Calculated properties

Task: estimate the DFT (r2SCAN) result for Si: the Si(001) surface with 3 Ge and 2 H added, and 1 Si removed, structure 2296ab.
Answer: energy change from the start -0.39 eV